Calculated properties

## nitrogen on the oxygen site near the interface of a-HfO2 on a-In2O3, 0.6 Å into the a-In2O3 from interface 1
HISS results
remark: one site in one model; a metastable level in HSE06; the glass itself may hold the carrier; includes a wider rearrangement of the stack; a lower state of another sort isn't counted; the same calculation in HSE06 missed its lab check
thermodynamic transition level ε(+5/+4) relative to the valence band maximum of amorphous In2O3: 2.60 eV